Simulation summary

HSE06 on r²SCAN geometries run on amorphous Ga2O3 (a-Ga2O3), Ga atom (neighbours O at 1.88, 1.89, 1.95, 1.98 and 2.04 Å; nearest metal Ga at 2.84 Å; 3.56 Å from the defect) at an O vacancy (charge +1; the missing O was bonded to 3 Ga; nearest metals Ga at 1.8 Å, Ga at 1.8 Å, Ga at 1.9 Å, Ga at 3.4 Å and Ga at 3.5 Å) (remark: not checked against measurements; a learned potential made the glass; this method's Ga and In couplings were 30 to 70% too small in two measured radicals; the isotropic part lacks core polarization; this form is never the stable one in HSE06) finished: isotropic ⁶⁹Ga hyperfine coupling = 30.9 MHz, principal ⁶⁹Ga hyperfine value (smallest in size) = 28.8 MHz, principal ⁶⁹Ga hyperfine value (middle in size) = 29.1 MHz, principal ⁶⁹Ga hyperfine value (largest in size) = 34.7 MHz
r²SCAN run on non-crystalline In–Ga–Zn oxide with [In]:[Ga]:[Zn] = 1:4:1, Ga atom (neighbours O at 1.86, 1.88 and 1.89 Å; nearest metal Zn at 2.90 Å; 4.66 Å from the defect) with the most spin in its sphere at an O vacancy holding one H (charge 0; as H on metal; the missing O was bonded to 1 In and 3 Ga; nearest metals Ga at 1.8 Å, Ga at 2.0 Å, Ga at 2.4 Å, In at 2.5 Å and Ga at 3.3 Å) (remark: not checked against measurements; a learned potential made the glass; this method's Ga and In couplings were 30 to 70% too small in two measured radicals; the isotropic part lacks core polarization; this form is never the stable one in HSE06) finished: isotropic ⁶⁹Ga hyperfine coupling = 2385 MHz, principal ⁶⁹Ga hyperfine value (smallest in size) = 2311 MHz, principal ⁶⁹Ga hyperfine value (middle in size) = 2313 MHz, principal ⁶⁹Ga hyperfine value (largest in size) = 2531 MHz
HSE06 on r²SCAN geometries run on amorphous indium gallium oxide with an atomic In:Ga ratio of 1:5, Ga atom (neighbours O at 1.88, 1.90 and 1.92 Å; nearest metal Ga at 3.08 Å; 1.9 Å from the defect) with the most spin in its sphere at an O vacancy holding one H (charge 0; as H on metal; the missing O was bonded to 1 In and 3 Ga; nearest metals Ga at 1.9 Å, Ga at 2.1 Å, In at 2.3 Å, Ga at 2.3 Å and In at 3.5 Å) (remark: not checked against measurements; a learned potential made the glass; it may ionize in a larger cell; this method's Ga and In couplings were 30 to 70% too small in two measured radicals; the isotropic part lacks core polarization; this form is never the stable one in HSE06) finished: isotropic ⁶⁹Ga hyperfine coupling = 3326 MHz, principal ⁶⁹Ga hyperfine value (smallest in size) = 3261 MHz, principal ⁶⁹Ga hyperfine value (middle in size) = 3263 MHz, principal ⁶⁹Ga hyperfine value (largest in size) = 3453 MHz
LAK on r²SCAN geometries run on amorphous InGaZnO4 (a-InGaZnO4), Ga atom (neighbours O at 1.78, 1.85 and 1.89 Å; nearest metal Ga at 3.00 Å; 1.9 Å from the defect) with the most spin in its sphere at an O vacancy (charge +1; the missing O was bonded to 1 In, 1 Ga and 2 Zn; nearest metals Ga at 1.9 Å, Zn at 2.2 Å, Zn at 2.3 Å, In at 2.5 Å and Zn at 3.3 Å) (remark: not checked against measurements; a learned potential made the glass; it may ionize in a larger cell; the isotropic part lacks core polarization; this form is never the stable one in HSE06) finished: isotropic ⁶⁹Ga hyperfine coupling = 1690 MHz, principal ⁶⁹Ga hyperfine value (smallest in size) = 1625 MHz, principal ⁶⁹Ga hyperfine value (middle in size) = 1627 MHz, principal ⁶⁹Ga hyperfine value (largest in size) = 1819 MHz
LAK on r²SCAN geometries run on amorphous Ga-Zn oxide (Ga:Zn = 5:1), Ga atom (neighbours O at 1.81, 1.85 and 1.86 Å; H at 1.57 Å; nearest metal Zn at 3.10 Å; 1.57 Å from the defect) at an O vacancy holding two H (charge +1; as two H on metals; the missing O was bonded to 2 Ga and 2 Zn; nearest metals Ga at 2.0 Å, Zn at 2.0 Å, Zn at 2.3 Å, Ga at 2.4 Å and Ga at 3.3 Å) (remark: a learned potential made the glass; the isotropic part lacks core polarization; this form is never the stable one in HSE06) finished: isotropic ⁶⁹Ga hyperfine coupling = 141 MHz, principal ⁶⁹Ga hyperfine value (smallest in size) = 130 MHz, principal ⁶⁹Ga hyperfine value (middle in size) = 131 MHz, principal ⁶⁹Ga hyperfine value (largest in size) = 161 MHz
r²SCAN run on amorphous Ga-Zn oxide (Ga:Zn = 1:1), Ga atom (neighbours O at 1.82, 1.85, 1.86 and 1.93 Å; nearest metal Ga at 2.83 Å; 4.56 Å from the defect) at an O vacancy (charge +1; the missing O was bonded to 2 Ga and 1 Zn; nearest metals Ga at 1.8 Å, Zn at 2.1 Å, Ga at 2.6 Å, Zn at 3.2 Å and Ga at 3.5 Å) (remark: not checked against measurements; a learned potential made the glass; this method's Ga and In couplings were 30 to 70% too small in two measured radicals; the isotropic part lacks core polarization; this form is never the stable one in HSE06) finished: isotropic ⁶⁹Ga hyperfine coupling = 91.8 MHz, principal ⁶⁹Ga hyperfine value (smallest in size) = 88.1 MHz, principal ⁶⁹Ga hyperfine value (middle in size) = 88.5 MHz, principal ⁶⁹Ga hyperfine value (largest in size) = 98.9 MHz
r²SCAN run on non-crystalline In–Ga–Zn oxide with [In]:[Ga]:[Zn] = 3:2:1, Ga atom (neighbours O at 1.84, 1.87 and 1.87 Å; nearest metal Ga at 3.17 Å; 1.9 Å from the defect) with the most spin in its sphere at an O vacancy (charge +1; the missing O was bonded to 1 In, 1 Ga and 1 Zn; nearest metals Ga at 1.9 Å, Zn at 2.5 Å, In at 2.6 Å, In at 3.1 Å and Ga at 3.4 Å) (remark: not checked against measurements; a learned potential made the glass; it may ionize in a larger cell; this method's Ga and In couplings were 30 to 70% too small in two measured radicals; the isotropic part lacks core polarization; this form is never the stable one in HSE06) finished: isotropic ⁶⁹Ga hyperfine coupling = 2493 MHz, principal ⁶⁹Ga hyperfine value (smallest in size) = 2423 MHz, principal ⁶⁹Ga hyperfine value (middle in size) = 2424 MHz, principal ⁶⁹Ga hyperfine value (largest in size) = 2631 MHz
HSE06 on r²SCAN geometries run on non-crystalline In–Ga–Zn oxide with [In]:[Ga]:[Zn] = 1:1:2, Ga atom (neighbours O at 1.81, 1.82 and 1.85 Å; nearest metal Zn at 3.08 Å; 2.2 Å from the defect) at an O vacancy (charge +1; the missing O was bonded to 2 Ga and 1 Zn; nearest metals Ga at 1.7 Å, Ga at 2.2 Å, Ga at 3.1 Å, Zn at 3.3 Å and Zn at 3.4 Å) (remark: not checked against measurements; a learned potential made the glass; this method's Ga and In couplings were 30 to 70% too small in two measured radicals; the isotropic part lacks core polarization; this form is never the stable one in HSE06) finished: isotropic ⁶⁹Ga hyperfine coupling = 641 MHz, principal ⁶⁹Ga hyperfine value (smallest in size) = 601 MHz, principal ⁶⁹Ga hyperfine value (middle in size) = 603 MHz, principal ⁶⁹Ga hyperfine value (largest in size) = 719 MHz
HSE06 on r²SCAN geometries run on amorphous indium gallium oxide with an atomic In:Ga ratio of 1:2, Ga atom (neighbours O at 1.79, 1.83 and 1.88 Å; nearest metal Ga at 2.85 Å; 1.74 Å from the defect) at an O vacancy (charge +1; the missing O was bonded to 2 Ga; nearest metals Ga at 1.7 Å, Ga at 1.9 Å, Ga at 2.6 Å, In at 3.3 Å and In at 3.6 Å) (remark: not checked against measurements; a learned potential made the glass; this method's Ga and In couplings were 30 to 70% too small in two measured radicals; the isotropic part lacks core polarization; this form is never the stable one in HSE06) finished: isotropic ⁶⁹Ga hyperfine coupling = 673 MHz, principal ⁶⁹Ga hyperfine value (smallest in size) = 616 MHz, principal ⁶⁹Ga hyperfine value (middle in size) = 622 MHz, principal ⁶⁹Ga hyperfine value (largest in size) = 780 MHz
HSE06 on r²SCAN geometries run on non-crystalline In–Ga–Zn oxide with [In]:[Ga]:[Zn] = 1:3:6, Ga atom (neighbours O at 1.82, 1.83, 1.90 and 1.91 Å; nearest metal Zn at 2.70 Å; 5.14 Å from the defect) at an O vacancy (charge +1; the missing O was bonded to 1 In and 2 Zn; nearest metals In at 2.0 Å, Zn at 2.5 Å, Zn at 2.9 Å, Zn at 2.9 Å and Zn at 3.0 Å) (remark: not checked against measurements; a learned potential made the glass; it may ionize in a larger cell; this method's Ga and In couplings were 30 to 70% too small in two measured radicals; the isotropic part lacks core polarization; this form is never the stable one in HSE06) finished: isotropic ⁶⁹Ga hyperfine coupling = 46.5 MHz, principal ⁶⁹Ga hyperfine value (smallest in size) = 44.4 MHz, principal ⁶⁹Ga hyperfine value (middle in size) = 44.7 MHz, principal ⁶⁹Ga hyperfine value (largest in size) = 50.2 MHz
HSE06 on r²SCAN geometries run on amorphous Ga-Zn oxide (Ga:Zn = 2:1), Ga atom (neighbours O at 1.85, 1.88 and 1.89 Å; nearest metal Ga at 3.04 Å; 1.84 Å from the defect) with the most spin in its sphere at an O vacancy holding one H (charge 0; as H on metal; the missing O was bonded to 2 Ga and 1 Zn; nearest metals Ga at 1.8 Å, Ga at 2.1 Å, Zn at 2.4 Å, Ga at 3.6 Å and Ga at 3.6 Å) (remark: not checked against measurements; a learned potential made the glass; it may ionize in a larger cell; this method's Ga and In couplings were 30 to 70% too small in two measured radicals; the isotropic part lacks core polarization; this form is never the stable one in HSE06) finished: isotropic ⁶⁹Ga hyperfine coupling = 3865 MHz, principal ⁶⁹Ga hyperfine value (smallest in size) = 3790 MHz, principal ⁶⁹Ga hyperfine value (middle in size) = 3791 MHz, principal ⁶⁹Ga hyperfine value (largest in size) = 4014 MHz
r²SCAN run on non-crystalline In–Ga–Zn oxide with [In]:[Ga]:[Zn] = 1:3:2, Ga atom (neighbours O at 1.87, 1.88 and 1.89 Å; nearest metal Zn at 2.69 Å; 1.77 Å from the defect) with the most spin in its sphere at an O vacancy (charge +1; the missing O was bonded to 2 Ga and 2 Zn; nearest metals Zn at 1.4 Å, Ga at 1.8 Å, Zn at 2.3 Å, Ga at 2.3 Å and Ga at 3.4 Å) (remark: not checked against measurements; a learned potential made the glass; this method's Ga and In couplings were 30 to 70% too small in two measured radicals; the isotropic part lacks core polarization; this form is never the stable one in HSE06) finished: isotropic ⁶⁹Ga hyperfine coupling = 2249 MHz, principal ⁶⁹Ga hyperfine value (smallest in size) = 2177 MHz, principal ⁶⁹Ga hyperfine value (middle in size) = 2182 MHz, principal ⁶⁹Ga hyperfine value (largest in size) = 2389 MHz
LAK on r²SCAN geometries run on non-crystalline In–Ga–Zn oxide with [In]:[Ga]:[Zn] = 1:2:1, Ga atom (neighbours O at 1.83, 1.86 and 1.86 Å; nearest metal In at 2.98 Å; 1.68 Å from the defect) at an O vacancy (charge +1; the missing O was bonded to 1 In and 2 Ga; nearest metals Ga at 1.7 Å, In at 1.8 Å, Ga at 2.8 Å, Zn at 3.3 Å and Ga at 3.4 Å) (remark: not checked against measurements; a learned potential made the glass; the isotropic part lacks core polarization; this form is never the stable one in HSE06) finished: isotropic ⁶⁹Ga hyperfine coupling = 1193 MHz, principal ⁶⁹Ga hyperfine value (smallest in size) = 1132 MHz, principal ⁶⁹Ga hyperfine value (middle in size) = 1134 MHz, principal ⁶⁹Ga hyperfine value (largest in size) = 1313 MHz
LAK on r²SCAN geometries run on amorphous indium gallium oxide with an atomic In:Ga ratio of 3:1, Ga atom (neighbours O at 1.80, 1.81 and 1.90 Å; nearest metal Ga at 3.03 Å; 1.95 Å from the defect) with the most spin in its sphere at an O vacancy (charge +1; the missing O was bonded to 2 In and 1 Ga; nearest metals Ga at 2.0 Å, In at 2.3 Å, In at 2.4 Å, Ga at 2.9 Å and In at 3.5 Å) (remark: not checked against measurements; a learned potential made the glass; it may ionize in a larger cell; the isotropic part lacks core polarization; this form is never the stable one in HSE06) finished: isotropic ⁶⁹Ga hyperfine coupling = 1250 MHz, principal ⁶⁹Ga hyperfine value (smallest in size) = 1203 MHz, principal ⁶⁹Ga hyperfine value (middle in size) = 1206 MHz, principal ⁶⁹Ga hyperfine value (largest in size) = 1341 MHz